DFT results

compound; symmetry; case; theory; remark; defect formation energy [eV]
Ga7PSb6; P1; neutral Sb vacancy (site 1 of 6), 28-atom cell, from the pure elements; PBEsol; -; 2.65
cubic NbRhCu4; F-43m, no. 216; neutral vacancy on the Cu sublattice, 24-atom cell, from the pure elements; PBEsol; -; 0.94
orthorhombic Fr2GeP2; Ibam, no. 72; neutral Ge self-interstitial, 30-atom cell, from the pure elements; HSE06; -; 2.15
triclinic Y2Nb2C3; P-1, no. 2; neutral antisite Y on the Nb sublattice, 35-atom cell, from the pure elements; MACE-MPA-0 (machine-learned potential); -; 0.96
EuGe2-type barium silicide; -; neutral Au interstitial defect, 27-atom cell, Ba-rich; PET-OMAD-S (machine-learned potential); -; 1.37
tetragonal K2AuBr4; P4/mmm, no. 123; neutral vacancy on the Au sublattice, 28-atom cell, from the pure elements; r2SCAN; -; 0.38
tetragonal FeAl2B2; P4/mbm, no. 127; neutral vacancy on the Al sublattice, 40-atom cell, from the pure elements; PBEsol; -; 2.84
Y4SnN2S; P-6m2; neutral Y vacancy (site 1 of 2), 32-atom cell, from the pure elements; PET-OMAD-S (machine-learned potential); -; 3.26
TiMo7; P4/mmm; neutral Ti vacancy, 32-atom cell, Mo-rich; SevenNet-l3i5 (machine-learned potential); -; 3.07
cubic V6CrGe; Pm-3, no. 200; neutral antisite vanadium on the Cr sublattice, 32-atom cell, from the pure elements; r2SCAN; -; -0.22
orthorhombic Ca5Ga3; Fmmm, no. 69; neutral antisite Ca on the Ga sublattice (site 2 of 3), 32-atom cell, Ga-rich; HSE06; doubtful: it includes the strain energy of another functional's geometry; 2.89
trigonal Nb3VN4; P3m1, no. 156; neutral vacancy on the Nb sublattice (site 3 of 3), 32-atom cell, from the pure elements; r2SCAN+SOC; -; 3.09
orthorhombic Au14CuGe; Amm2, no. 38; neutral vacancy on the Au sublattice (site 3 of 7), 32-atom cell, from the pure elements; LDA; doubtful: it includes the strain energy of another functional's geometry; 0.85
monoclinic Y2Sc3InN6; C2, no. 5; neutral antisite Y on the Sc sublattice (site 1 of 3), 36-atom cell, from the pure elements; HSE06; doubtful: it includes the strain energy of another functional's geometry; 0.48
tetragonal ordered Mg0.5Hg0.5S; I-42d, no. 122; neutral vacancy on the Mg sublattice, 40-atom cell, from the pure elements; HSE06; doubtful: it includes the strain energy of another functional's geometry; 6.62
A15 Zr3Au; -; neutral vacancy on the Au sublattice, 32-atom cell, Zr-rich; PBEsol; -; 2.74